Q: What does B3LYP-D4/C-PCM with 12 explicit outer waters give for C₇H₃NO₄²⁻(aq) (singlet; ligand, in any protonation state: dipicolinate) (remark: a structure keeps a stray imaginary mode)?
A: The average number of solute–outer water hydrogen bonds with the solute as donor is 0.0 and the average hydrogen-bond number ⟨NHB⟩ (donor: outer waters, acceptor: solute) is 9.3.

Task: estimate the B3LYP-D4/C-PCM with 12 explicit outer waters result for aqueous C3H8NO2⁺ (singlet, protonated at amine N and carboxyl O; ligand, in any protonation state: β-alaninate).
Answer: average number of solute–outer water hydrogen bonds with the solute as donor 3 and average hydrogen-bond number ⟨NHB⟩ (donor: outer waters, acceptor: solute) 2.3